DFT results

We ran G0W0@r²SCAN on Cs2NaLaP2 (Ibam, #72) (start: r²SCAN) and found that its smallest vertical quasi-particle gap at the G₀W₀ level with an r²SCAN reference is 2.28 eV and its difference between the direct and fundamental band gaps (G0W0 from r2SCAN) is 0.00 eV.

We ran G0W0@r²SCAN on Cs2KAlAs2 (Ibam, #72) (start: r²SCAN) and found that its smallest vertical quasi-particle gap at the G₀W₀ level with an r²SCAN reference is 1.95 eV and its difference between the direct and fundamental band gaps (G0W0 from r2SCAN) is 0.00 eV.